Calculated properties

PBE0-D3(BJ)/SMD//B3LYP-D4 gives the aqueous reaction HOCl + SiH(SiH3)(OSiH3)2 → HCl + Si(OH)(SiH3)(OSiH3)2 (undissociated molecules at 1 mol/L in pure water, no explicit solvent) (remark: checked against only a few measurements) a ΔG$_{rxn}$ at 25 °C of -358.4 kJ mol⁻¹. r2SCAN-D4/SMD//B3LYP-D4 predicts that CH$_{3}$C(O)OOH + SiF(OH)$_{2}$(CH$_{3}$) → CH$_{3}$COOH + SiF(OH)$_{2}$(OCH$_{3}$) (in water) (1 M undissociated species in pure water, implicit solvent only) (remark: checked against only a few measurements) has a ΔG$_{rxn}$ at 25 °C of -312.1 kJ mol⁻¹. DLPNO-CCSD(T)/CBS//B3LYP-D4 plus ωB97M-V/SMD solvation gives H$_{3}$PO$_{4}$ + Ti(OH)$_{3}$(OSiF$_{3}$) → SiF$_{3}$(OP(O)(OH)$_{2}$) + Ti(OH)$_{4}$ in water (1 M undissociated species in pure water, implicit solvent only) (remark: checked against only a few measurements) a ΔG$_{rxn}$ at 25 °C of 41.2 kJ mol⁻¹. DLPNO-CCSD(T)/CBS//B3LYP-D4 plus ωB97M-V/SMD solvation gives HF + SiF$_{3}$(CH$_{2}$CH$_{2}$SiH$_{3}$) → SiH$_{3}$(CH$_{2}$CH$_{3}$) + SiF$_{4}$ (in water) (1 M undissociated species in pure water, implicit solvent only) (remark: checked against only a few measurements; the continuum hydrates HF too weakly) a ΔG$_{rxn}$ at 25 °C of -110.4 kJ mol⁻¹. r2SCAN-D4/SMD//B3LYP-D4 predicts that the aq. reaction forming W(O)$_{2}$(OH)(NH$_{2}$) plus W(O)$_{2}$(OH)$_{2}$ from H$_{2}$O plus W(O)$_{2}$(OH)(NHW(O)$_{2}$(OH)) (1 M undissociated species in pure water, implicit solvent only) (remark: checked against only a few measurements) has a ΔG$_{rxn}$ at 25 °C of -55.8 kJ mol⁻¹. DLPNO-CCSD(T)/CBS//B3LYP-D4 plus ωB97M-V/SMD solvation gives H$_{3}$PO$_{4}$ + Ti(OH)(OSiH$_{3}$)$_{3}$ → Ti(OH)(OSiH$_{3}$)$_{2}$(OP(O)(OH)$_{2}$) + SiH$_{3}$(OH) in water (1 M undissociated species in pure water, implicit solvent only) (remark: checked against only a few measurements) a ΔG$_{rxn}$ at 25 °C of 8.1 kJ mol⁻¹. ωB97M-V/C-PCM//B3LYP-D4 predicts that the aqueous reaction HF + H7FO6Si5 (SMILES F[Si]12O[SiH2]O[SiH](O[SiH2]O1)O[SiH2]O2) → H8F2O6Si5 (SMILES O[SiH2]O[SiH]1O[SiH2]O[Si](F)(F)O[SiH2]O1) (1 M undissociated species in pure water, implicit solvent only) (remark: checked against only a few measurements) has a ΔG$_{rxn}$ at 25 °C of -9.5 kJ mol⁻¹. PBE0-D3(BJ)/SMD//B3LYP-D4 gives the aqueous reaction H15FSi10 (SMILES F[SiH]1[SiH]2[SiH2][SiH]3[SiH2][SiH]([SiH2]2)[SiH2][SiH]1[SiH2]3) + S(O)2(OH)(OOH) → H15FOSi10 (SMILES F[SiH]1O[SiH]2[SiH2][SiH]3[SiH2][SiH]([SiH2]2)[SiH2][SiH]1[SiH2]3) + H2SO4 (undissociated molecules at 1 mol/L in pure water, no explicit solvent) (remark: checked against only a few measurements) a ΔG$_{rxn}$ at 25 °C of -496.2 kJ mol⁻¹. ωB97M-V/C-PCM//B3LYP-D4 gives the aqueous transformation of the reactants H$_{2}$O$_{2}$ and Y(OH)$_{2}$(OHf(OH)$_{3}$)(H$_{2}$O) into the products Hf(OH)$_{3}$(OOH) and Y(OH)$_{3}$(H$_{2}$O) (1 M undissociated species in pure water, implicit solvent only) (remark: checked against only a few measurements) a ΔG$_{rxn}$ at 25 °C of 12.5 kJ mol⁻¹. LC-ωPBE-D3(BJ)/SMD//B3LYP-D4 predicts that HBr + Zn(OH)(SeH)(H$_{2}$O)$_{2}$ → ZnBr(OH)(H$_{2}$O)$_{2}$ + SeH$_{2}$ (in water) (1 M undissociated species in pure water, implicit solvent only) (remark: checked against only a few measurements) has a ΔG$_{rxn}$ at 25 °C of -54.2 kJ mol⁻¹. LC-ωPBE-D3(BJ)/SMD//B3LYP-D4 predicts that the aqueous reaction H3PO4 + Ga(OH)2(NHGaCl2(H2O))(H2O) → P(O)(OH)2(OGaCl2(H2O)) + Ga(OH)2(NH2)(H2O) (undissociated molecules at 1 mol/L in pure water, no explicit solvent) (remark: checked against only a few measurements) has a ΔG$_{rxn}$ at 25 °C of -29.7 kJ mol⁻¹. PBE0-D3(BJ)/SMD//B3LYP-D4 gives the aqueous reaction H2O2 + Sn(OH)(OSnOH) → Sn(OH)(OOH) + Sn(OH)2 (undissociated molecules at 1 mol/L in pure water, no explicit solvent) (remark: checked against only a few measurements) a ΔG$_{rxn}$ at 25 °C of -2.0 kJ mol⁻¹.